DFT results

With PBE0-D3(BJ)//ωB97X-D3(BJ), we obtain for the gas-phase dissociative ionization e⁻ + AlMe3(NH3) → AlMe3 + NH3⁺ + 2 e⁻ (remark: not checked against measurements) a thermodynamic threshold energy at 0 K of 11.00 eV.